{"compound": "bare Cu(111) vs. a-HfO2 (6.7 OH/nm²)", "system": "initial uptake of (cyclopentadienyl)trimethoxohafnium with no inhibitor, precursor partial pressure 10 Pa", "method": "transition-state theory on r²SCAN+rVV10 (no better than guessing on published processes)", "remark": "this method missed its lab check on sticking probabilities; first steps on ideal surfaces, not a film's selectivity; one patch of a glass that a learned potential made; the limits are for a further step that takes 1 s or no time; this approach missed its lab check on selectivity; uptake on HfO2 may be too high", "lower estimate of log10 of the relative uptake rate, Cu(111) vs. HfO2, at T = 250 °C": -2.5, "lower estimate of log10 of the relative uptake rate, Cu(111) vs. HfO2, at T = 350 °C": -4.4}